First-principles data

With binary-encounter-Bethe (BEB) theory on G0W0 levels//ωB97X-D3(BJ), we obtain for gaseous Fe(CO)3(PH3) (name: tricarbonyl(phosphine)iron) (remark: not checked against measurements; a ground state's spin is unsure) a σ_ion (total, electron impact, 8 eV) of 0.116 Å², a σ_ion (total, electron impact, 10 eV) of 0.726 Å², a σ_ion (total, electron impact, 12 eV) of 1.35 Å², a σ_ion (total, electron impact, 15 eV) of 2.44 Å², a σ_ion (total, electron impact, 20 eV) of 5.95 Å² and a σ_ion (total, electron impact, 30 eV) of 11.5 Å².

With binary-encounter-Bethe (BEB) theory on G0W0 levels//ωB97X-D3(BJ), we obtain for gaseous Rh(CNMe) (name: (methyl isocyanide)rhodium) (remark: not checked against measurements) a σ_ion (total, electron impact, 8 eV) of 0.487 Å², a σ_ion (total, electron impact, 10 eV) of 1.90 Å², a σ_ion (total, electron impact, 12 eV) of 3.23 Å², a σ_ion (total, electron impact, 15 eV) of 5.26 Å², a σ_ion (total, electron impact, 20 eV) of 8.36 Å² and a σ_ion (total, electron impact, 30 eV) of 12.4 Å².

With binary-encounter-Bethe (BEB) theory on G0W0 levels//ωB97X-D3(BJ), we obtain for gaseous CoCp(CO)(PH3) (name: carbonyl(cyclopentadienyl)(phosphine)cobalt) (remark: not checked against measurements) a σ_ion (total, electron impact, 8 eV) of 0.303 Å², a σ_ion (total, electron impact, 10 eV) of 1.08 Å², a σ_ion (total, electron impact, 12 eV) of 2.14 Å², a σ_ion (total, electron impact, 15 eV) of 4.29 Å², a σ_ion (total, electron impact, 20 eV) of 9.10 Å² and a σ_ion (total, electron impact, 30 eV) of 16.4 Å².

Calculations on gaseous Ir(MeCp)(CO)2 (name: dicarbonyl(methylcyclopentadienyl)iridium) with binary-encounter-Bethe (BEB) theory on G0W0 levels//ωB97X-D3(BJ) (remark: not checked against measurements) yield a σ_ion (total, electron impact, 8 eV) of 0.113 Å², a σ_ion (total, electron impact, 10 eV) of 0.918 Å², a σ_ion (total, electron impact, 12 eV) of 2.38 Å², a σ_ion (total, electron impact, 15 eV) of 4.83 Å², a σ_ion (total, electron impact, 20 eV) of 10.4 Å² and a σ_ion (total, electron impact, 30 eV) of 18.7 Å².

With binary-encounter-Bethe (BEB) theory on Hartree-Fock orbitals with an ωB97M-V threshold, we obtain for gaseous Co2(CO)8 (name: dicobalt octacarbonyl) (remark: not checked against measurements; its ionization threshold is unsure) a σ_ion (total, electron impact, 8 eV) of 0.115 Å², a σ_ion (total, electron impact, 10 eV) of 0.750 Å², a σ_ion (total, electron impact, 12 eV) of 1.35 Å², a σ_ion (total, electron impact, 15 eV) of 2.31 Å² and a σ_ion (total, electron impact, 20 eV) of 4.99 Å².

With binary-encounter-Bethe (BEB) theory on G0W0 levels//ωB97X-D3(BJ), we obtain for gaseous Rh(acac)(C2H4) (name: (acetylacetonato)(ethylene)rhodium) (remark: not checked against measurements) a σ_ion (total, electron impact, 8 eV) of 0.175 Å², a σ_ion (total, electron impact, 10 eV) of 1.37 Å², a σ_ion (total, electron impact, 12 eV) of 3.03 Å², a σ_ion (total, electron impact, 15 eV) of 6.12 Å², a σ_ion (total, electron impact, 20 eV) of 12.3 Å² and a σ_ion (total, electron impact, 30 eV) of 21.2 Å².

Calculations on gaseous Si(NH2)(NMe2)2 (name: amidobis(dimethylamido)silicon) with binary-encounter-Bethe (BEB) theory on G0W0 levels//ωB97X-D3(BJ) (remark: not checked against measurements) yield a σ_ion (total, electron impact, 8 eV) of 0.258 Å², a σ_ion (total, electron impact, 10 eV) of 1.00 Å², a σ_ion (total, electron impact, 12 eV) of 2.12 Å², a σ_ion (total, electron impact, 15 eV) of 4.40 Å², a σ_ion (total, electron impact, 20 eV) of 9.57 Å² and a σ_ion (total, electron impact, 30 eV) of 17.0 Å².

Calculations on gaseous WO (name: tungsten monoxide) with binary-encounter-Bethe (BEB) theory on G0W0 levels//ωB97X-D3(BJ) (remark: not checked against measurements; a ground state's spin is unsure) yield a σ_ion (total, electron impact, 8 eV) of 0.0814 Å², a σ_ion (total, electron impact, 10 eV) of 0.737 Å², a σ_ion (total, electron impact, 12 eV) of 1.59 Å², a σ_ion (total, electron impact, 15 eV) of 2.75 Å², a σ_ion (total, electron impact, 20 eV) of 4.48 Å² and a σ_ion (total, electron impact, 30 eV) of 6.36 Å².

Calculations on gaseous Co(acac)(C4H6) (name: (acetylacetonato)(butadiene)cobalt) with binary-encounter-Bethe (BEB) theory on G0W0 levels//ωB97X-D3(BJ) (remark: not checked against measurements; spin-contaminated) yield a σ_ion (total, electron impact, 8 eV) of 0.0769 Å², a σ_ion (total, electron impact, 10 eV) of 0.783 Å², a σ_ion (total, electron impact, 12 eV) of 1.97 Å², a σ_ion (total, electron impact, 15 eV) of 4.64 Å², a σ_ion (total, electron impact, 20 eV) of 10.8 Å² and a σ_ion (total, electron impact, 30 eV) of 20.0 Å².

Calculations on gaseous Zr(NMe2)3(OSiH3) (name: tris(dimethylamido)(siloxo)zirconium) with binary-encounter-Bethe (BEB) theory on Hartree-Fock orbitals with an ωB97M-V threshold (remark: not checked against measurements) yield a σ_ion (total, electron impact, 8 eV) of 0.0156 Å², a σ_ion (total, electron impact, 10 eV) of 0.922 Å², a σ_ion (total, electron impact, 12 eV) of 2.00 Å², a σ_ion (total, electron impact, 15 eV) of 4.69 Å², a σ_ion (total, electron impact, 20 eV) of 11.5 Å² and a σ_ion (total, electron impact, 30 eV) of 21.8 Å².

Calculations on gaseous V(NEtMe)3 (name: tris(ethylmethylamido)vanadium) with binary-encounter-Bethe (BEB) theory on Hartree-Fock orbitals with an ωB97M-V threshold (remark: not checked against measurements; its ionization threshold is unsure) yield a σ_ion (total, electron impact, 8 eV) of 0.155 Å².

Calculations on gaseous Cu(acac)(PMe3) (name: (acetylacetonato)(trimethylphosphine)copper) with binary-encounter-Bethe (BEB) theory on Hartree-Fock orbitals with an ωB97M-V threshold (remark: not checked against measurements; its ionization threshold is unsure) yield a σ_ion (total, electron impact, 8 eV) of 0.0731 Å², a σ_ion (total, electron impact, 10 eV) of 0.666 Å², a σ_ion (total, electron impact, 12 eV) of 1.38 Å², a σ_ion (total, electron impact, 15 eV) of 3.10 Å², a σ_ion (total, electron impact, 20 eV) of 8.40 Å² and a σ_ion (total, electron impact, 30 eV) of 17.2 Å².